First-principles data

Q: What does PBE+D3(BJ) give for HfS4Zr [#164] (+3% biaxial strain in the (0001) plane)?
A: The a-axis length is 3.724 Å, the unit-cell parameter c is 11.32 Å, the mass per unit volume is 4.858 g/cm^3, the mean nearest-neighbor separation is 2.569 Å, the smallest first-neighbour distance of zirconium is 2.576 Å and the longest Zr bond length in the first coordination shell is 2.576 Å.